First-principles data

Formula, System, Method, Remark, Anharmonic vibrational frequency in the Morse approximation [cm-1]
"InGaZnO₄ (amorphous, surface OH: 6.9 nm⁻²)", "band of the O-H stretch of weakly hydrogen-bonded OH bonded to Ga and In (one mode per cell) at the reacting site after the step O-H* + SiH3(NiPr2) → O-SiH3* + HNiPr2, cell area 1.2 nm²", r2SCAN+rVV10, "such values missed their lab check in r2SCAN+rVV10; one small patch, and a learned potential made the glass; the product may have lower forms; rough for a hydrogen-bonded group", 3468